Simulation summary

crystal & symmetry & system & method & remark & result \\
\hline
amorphous InGaZnO4 cooled from the melt at 3 K/ps & - & metal with a share of the trapped electrons at an O vacancy holding one H (charge -1; with two electrons trapped on metals) & LAK ΔSCF on r2SCAN geometries & not checked against measurements; a learned potential made the glass; some sites may ionize in a larger cell; some sites include a lasting rearrangement of the glass; most sites are probably less stable than at charge +1 & 1σ scatter in ΔEB(Ga 2p) over 24 sites where the atom is Ga 0.24 eV; 1σ scatter in ΔEB(In 3d) over 23 sites where the atom is In 0.23 eV \\
CO2* → CO* + O* on Ir(211) precovered with 7.3 × 10¹⁴ CO cm⁻² & - & slab area 1.09 × 10⁻¹⁴ cm² per cell & harmonic transition-state theory on optB88-vdW//rev-vdW-DF2 & the same calculation in rev-vdW-DF2 missed its lab check on clean surfaces' barriers; the layer has a lower arrangement that the search missed; the barrier may be too high, as the path starts above the reactants' lowest state; counts from the reactant's rearranged layer & base-10 logarithm of the reaction probability per incident gas molecule at 300 °C, if not blocked by the layer -7.7 \\
bare, unpassivated (100) TiN & - & N atom (in H3N2; bonded to H and N, and to Ti of the surface) of the adsorbed product of the step N2H4 → NHNH2* + H* (N2H4 dissociates at a bond to H), coverage 0.86 × 10¹⁴ cm⁻² & RPBE ΔSCF on r2SCAN+rVV10 geometries & not checked against measurements; the program warned about the relaxation's electronic state; the product may have lower forms & N 1s binding energy shift with respect to N bound to 2 H and another N in gaseous N2H4 (adsorbate-free surface's work function added) -5.12 eV \\
ruthenium monosilicide (RuSi) & Pm-3m & Pd diffusion via vacancies, on the Si sublattice, in a pair with one Si vacancy & PBEsol on r2SCAN geometries & the same calculation in r2SCAN missed its lab check; may not be converged with the cell's size & activation energy of diffusion at a fixed vacancy concentration 3.35 eV \\